According to vdW-DF-C09, WFePt2 in I4/mmm (remark: doubtful: it includes the strain energy of another functional's geometry) has an enthalpy of formation of -0.22 eV/atom.

According to DFT-r2SCAN, Cu2Au2In5Sn3 in Fmm2, No. 42 has an enthalpy of formation of -0.12 eV/atom.

According to DFT (LDA), ZrCo2P2 in P-3m1, No. 164 (remark: doubtful: it includes the strain energy of another functional's geometry) has an enthalpy of formation of -1.07 eV/atom.

According to r2SCAN+rVV10, RbScHgF6 in P312, No. 149 (remark: doubtful: it includes the strain energy of another functional's geometry) has an enthalpy of formation of -3.10 eV/atom.

According to DFT-r2SCAN, Na2Ba6PN in P-3m1, No. 164 has an enthalpy of formation of -0.47 eV/atom.

At the DFT-r2SCAN level, ordered Al0.5In1.5Cu in Fmm2, No. 42 shows an enthalpy of formation of 0.00 eV/atom.

At the r2SCAN+D3(BJ)-ATM+SOC level, CaMgAg2Au3 in C2 shows an enthalpy of formation of -0.48 eV/atom.

According to DFT-r2SCAN, Sr4NiPd3In4 in Pm, No. 6 has an enthalpy of formation of -0.61 eV/atom.

According to DFT-r2SCAN, BeZn4S5 in R3m, No. 160 has an enthalpy of formation of -1.02 eV/atom.

According to DFT-r2SCAN, TiCu2 in P6/mmm, No. 191 has an enthalpy of formation of -0.11 eV/atom.

According to DFT-HSE06, MnNi4Ge in C2/m, No. 12 (remark: doubtful: it includes the strain energy of another functional's geometry) has an enthalpy of formation of -0.22 eV/atom.

At the DFT-PBEsol level, Hg2As3Br in C2/c, No. 15 shows an enthalpy of formation of -0.18 eV/atom.

At the DFT-HSE06 level, W4Te5S3 in Cm (remark: doubtful: it includes the strain energy of another functional's geometry) shows an enthalpy of formation of -0.38 eV/atom.

According to PET-OMat-S (machine-learned potential), PuTa2Rh9 in P-3m1, No. 164 has an enthalpy of formation of -0.47 eV/atom.

At the DFT-r2SCAN level, ordered In0.8Al0.2As0.2Sb0.8 in Imm2, No. 44 shows an enthalpy of formation of -0.26 eV/atom.

According to DFT-r2SCAN, Sc2Zn2Al in P4/mbm, No. 127 has an enthalpy of formation of -0.43 eV/atom.